{"formula": "pristine Ru(0001)", "case": "intact adsorbed imidazole, surface coverage 0.99 nm⁻²", "xc": "r2SCAN on r2SCAN+rVV10 geometries", "work function after adsorption [eV]": 4.02}